DFT results

DFT (PBEsol) gives intermetallic Mo$_{3}$OsPt$_{2}$ [Pmma] a total magnetic moment per atom of 0.00 Bohr magnetons per atom.